Formula & Symmetry & Method & Average Bader charge of Ti [e] & Average Bader charge of Ni [e] & Average Bader charge of Ir [e] & Average Bader charge of Ga [e] & Average Bader charge of Al [e] \\
\hline
Ti$_{2}$Ni$_{2}$Ir$_{2}$GaAl & No. 115 & r2SCAN & 1.48 & -0.46 & -2.10 & 0.28 & 1.88 \\